Calculations on TiTaNb2 in P4/mmm with r2SCAN yield an absorption cross section per unit volume of a small sphere in water from 400 to 700 nm of 16 μm²/μm³ and an absorption cross section per unit volume of a small sphere in water from 700 to 1350 nm of 4.1 μm²/μm³.

Calculations on CoSb₃(PO₄)₆ in P1 with HSE06 yield a calculated bandgap energy of 3.48 eV.

Calculations on Tl₂MgSnO₆ in R3 with r2SCAN yield an E_f of -1.54 eV per atom.

Calculations on K₃Dy₂BiTe₆ in C2/m with r²SCAN+rVV10 yield a hole mass along the a-axis of 1.4 m₀, a hole mass along the b-axis of 1.4 m₀ and a hole effective mass perpendicular to the ab plane of 4.0 m₀.

With r2SCAN, we obtain for RuRh₃Al₄ in Pmmm a colour parameter L* of 74, an a* value of 0.00, a yellowness (b*) of 2 and a C* value in CIELAB color space of 2.

With r²SCAN+rVV10, we obtain for Ba₂Mg₂Sb₂O in P6₃/mmc an electron occupation of the 2p subshell per oxygen atom of 5.4 and a normalized first moment of the occupied O 2p projected density of states about the VBM of -3.15 eV.

Calculations on C₁₂H₂₂Br₂ in C2/c with HSE06 yield a calculated min. direct gap of 3.59 eV and a calculated electronic band gap Eg with SOC included of 3.59 eV.

Calculations on LaCo₂Ge in P6₃/mmc with r2SCAN yield a bulk resistivity times mean free path along the axis where the product is largest of 14.2 ×10⁻¹⁶ Ω m² and a spin polarization of the current of 23 %.